First-principles data

Task: estimate the HSE06 result for Os on Hf's site in monoclinic HfO2 (space group P21/c) (charge -1, spin 1/2, about C1 symmetry, nucleus: Hf with 7 O at 2.05 to 2.23 Å, 3.16 Å from the atom with the most spin).
Answer: net spin within the atom's Voronoi cell 0.000 electrons and atomic d spin population ρd (PAW sphere) -0.001 electrons

Task: estimate the DD-PBE0 on HSE06 geometries result for iron substituting for lanthanum (Fe(La)) in hexagonal lanthanum sesquioxide (space group P3̄m1) (charge +1, spin 3, about Cs symmetry, nucleus: Fe with 4 O at 1.90 to 1.92 Å, part of the defect and with the most spin).
Answer: net spin within the atom's Voronoi cell 4.163 electrons

Q: What does HSE06 give for cobalt in an interstitial position (Coᵢ) in alpha-aluminum(III) oxide (charge +1, spin 1, about S6 symmetry, nucleus: Co with 6 O at 2.05 Å and 2 Al at 2.18 Å, part of the defect and with the most spin)?
A: The net spin within the atom's Voronoi cell is 1.840 electrons, the p-projected spin magnetization within the atom's PAW sphere is 0.004 electrons and the atomic d spin population ρd (PAW sphere) is 1.837 electrons.

Q: What does DD-PBE0 on HSE06 geometries give for the complex formed by a substitutional tellurium dopant and a substitutional gold dopant (Te(Si)–Au(Si)) in elemental silicon-I (charge +1, spin 1, about C3v symmetry, nucleus: Si with 4 Si at 2.34 to 2.36 Å, 5.79 Å from the atom with the most spin, mean of 3 alike) (remark: the ground state is unsure)?
A: The net spin within the atom's Voronoi cell is 0.021 electrons.

Task: estimate the r²SCAN on HSE06 geometries result for palladium substituting for silicon (Pd(Si)) in 4H-carborundum (4H polytype, charge -1, spin 3/2, on the hexagonal site of Si, about C3v symmetry, nucleus: C with 4 Si at 1.87 to 1.89 Å, 4.77 Å from the atom with the most spin, mean of 6 alike).
Answer: net spin within the atom's Voronoi cell 0.031 electrons

Task: estimate the r²SCAN on HSE06 geometries result for the complex formed by phosphorus substituting for silicon and phosphorus substituting for silicon (P(Si)–P(Si)) in HfSiO₄ (hafnium(IV) silicate) (space group I4₁/amd) (charge +1, spin 1/2, about C1 symmetry, nucleus: P with 4 O at 1.60 to 1.68 Å, part of the defect and with the most spin) (remark: this charge is never the stable one).
Answer: net spin within the atom's Voronoi cell 0.478 electrons

Task: estimate the PBEsol on HSE06 geometries result for tantalum substituting for silicon (Ta(Si)) in zinc blende SiGe (space group F4̄3m) (an ordered alloy, charge 0, spin 1/2, about D2d symmetry, nucleus: Si with 4 Ge at 2.40 Å, 3.95 Å from the atom with the most spin, mean of 4 alike).
Answer: net spin within the atom's Voronoi cell -0.001 electrons

Task: estimate the DD-PBE0 on HSE06 geometries result for mercury substituting for gallium (Hg(Ga)) in zinc blende gallium monophosphide (charge 0, spin 1/2, about Cs symmetry, nucleus: P with 3 Ga at 2.32 to 2.35 Å and 1 Hg at 2.48 Å, 4.05 Å from the atom with the most spin, mean of 2 alike) (remark: probably depends on the cell's size; sensitive to the k-mesh).
Answer: net spin within the atom's Voronoi cell 0.049 electrons